According to MACE-MPA-0 (machine-learned potential), SrCu3Ge4O12 (Im-3) has a lowest optical phonon frequency at Γ (imaginary shown as negative) of 128.5 cm-1.